{"compound": "Cs2 Cu2 S1 Se1", "space_group": "#38", "method": "r2SCAN+rVV10", "a-axis electron effective mass [m₀]": 0.17, "me* along b [m₀]": 0.92, "me*[001] [m₀]": 1.0}